When the reaction CHCHCCHCH* → CHCHCCHC* + H* on Ir(100) is calculated with harmonic transition-state theory on RPBE//rev-vdW-DF2, the log₁₀ of the forward rate constant kf (s⁻¹) at 200 °C is 1.3, the log₁₀ of the forward rate constant kf (s⁻¹) at 300 °C is 3.4, the log₁₀ of the forward rate constant kf (s⁻¹) at 400 °C is 4.9 and the log10 of the reverse rate constant in s⁻¹ at 300 °C, per site at unit coverages is 6.5. We ran harmonic transition-state theory on optB88-vdW//rev-vdW-DF2 on the reaction Rh(EtCp)(chd)* → Rh(cyclo[C(CHCH3)CHCHCHCH])(chd)* + H* on Rh(211) precovered with 7.3 CO per nm² (1.78 nm² cell, chd: 1,3-cyclohexadiene) (remark: the same calculation in rev-vdW-DF2 missed its lab check on clean surfaces' barriers; may be too fast, as any rise to the separated fragments isn't counted) and found that its log₁₀ of the forward rate constant kf (s⁻¹) at 200 °C is 5.3, its log₁₀ of the forward rate constant kf (s⁻¹) at 300 °C is 6.6, its log₁₀ of the forward rate constant kf (s⁻¹) at 400 °C is 7.4 and its decadic logarithm of the reactive sticking coefficient at 300 °C in the absence of blocking by the layer is 0.0. When the reaction Ru(C2H5)Cp(CO)2* → Ru(cyclo[CCHCHCHCH])(C2H5)(CO)2* + H* on Ru(10-15) precovered with 1.8 (Cp) per nm² (surface cell area 1.69 nm²) is calculated with harmonic transition-state theory on RPBE//rev-vdW-DF2 (remark: may be too fast, as any rise to the separated fragments isn't counted), the log₁₀ of the forward rate constant kf (s⁻¹) at 200 °C is 2.2, the log₁₀ of the forward rate constant kf (s⁻¹) at 300 °C is 3.8, the log₁₀ of the forward rate constant kf (s⁻¹) at 400 °C is 4.9 and the decadic logarithm of the reactive sticking coefficient at 300 °C in the absence of blocking by the layer is -10.6. When the reaction RuO4* → RuO3* + O* on Al-terminated RuAl(100) precovered with 16.7 H per nm² (1.07 nm² cell) is calculated with harmonic transition-state theory on optB88-vdW//rev-vdW-DF2 (remark: the same calculation in rev-vdW-DF2 missed its lab check on clean surfaces' barriers; the surface itself rearranges; the layer rearranges into a higher form than its reference, and a lower one may exist; the saddle has no imaginary mode on a rigid slab; may be too fast, as any rise to the separated fragments isn't counted), the log₁₀ of the forward rate constant kf (s⁻¹) at 200 °C is 4.2, the log₁₀ of the forward rate constant kf (s⁻¹) at 300 °C is 5.8 and the log₁₀ of the forward rate constant kf (s⁻¹) at 400 °C is 6.9. When the elementary step Al(acac)(CH3)* → Al(CH3)* + acac* on Mo(111) (acac: acetylacetonate) is calculated with harmonic transition-state theory on r²SCAN+rVV10//rev-vdW-DF2 (remark: the same calculation in rev-vdW-DF2 missed its lab check on barriers), the log₁₀ of the forward rate constant kf (s⁻¹) at 200 °C is -5.1, the log₁₀ of the forward rate constant kf (s⁻¹) at 300 °C is -1.7, the log₁₀ of the forward rate constant kf (s⁻¹) at 400 °C is 0.8 and the log10 of the reverse rate constant in s⁻¹ at 300 °C, per site at unit coverages is -0.5. When the reaction tmeda* → CH3N(CH2)CH2CH2N(CH3)CH3* + H* on Al-terminated Ni2Al3(10-11) (tmeda: tetramethylethylenediamine) is calculated with harmonic transition-state theory on r²SCAN+rVV10//rev-vdW-DF2 (remark: the same calculation in rev-vdW-DF2 missed its lab check on barriers), the log₁₀ of the forward rate constant kf (s⁻¹) at 200 °C is 0.4, the log₁₀ of the forward rate constant kf (s⁻¹) at 300 °C is 2.6, the log₁₀ of the forward rate constant kf (s⁻¹) at 400 °C is 4.1, the log10 of the reverse rate constant in s⁻¹ at 300 °C, per site at unit coverages is -3.6 and the log10 of the reactive sticking coefficient at 300 °C is -2.1. When H2* → 2 H* on Al/Ni-terminated NiAl(110) at 8.5 CH3 nm⁻² precoverage (surface cell area 0.94 nm²) is calculated with harmonic transition-state theory on rev-vdW-DF2 (remark: this method missed its lab check on clean surfaces' barriers; DFT didn't follow the whole path), the log₁₀ of the forward rate constant kf (s⁻¹) at 200 °C is 0.5, the log₁₀ of the forward rate constant kf (s⁻¹) at 300 °C is 2.2, the log₁₀ of the forward rate constant kf (s⁻¹) at 400 °C is 3.4, the log10 of the reverse rate constant in s⁻¹ at 300 °C, per site at unit coverages is 2.6 and the decadic logarithm of the reactive sticking coefficient at 300 °C in the absence of blocking by the layer is -9.5. When the reaction Al(CH3CH(CH2)CH3)* → Al* + CH3CH(CH2)CH3* on Al-terminated D023-ZrAl3(110) is calculated with harmonic transition-state theory on rev-vdW-DF2 (remark: this method missed its lab check on barriers), the log₁₀ of the forward rate constant kf (s⁻¹) at 200 °C is 3.9, the log₁₀ of the forward rate constant kf (s⁻¹) at 300 °C is 5.4, the log₁₀ of the forward rate constant kf (s⁻¹) at 400 °C is 6.5 and the log10 of the reverse rate constant in s⁻¹ at 300 °C, per site at unit coverages is 5.6.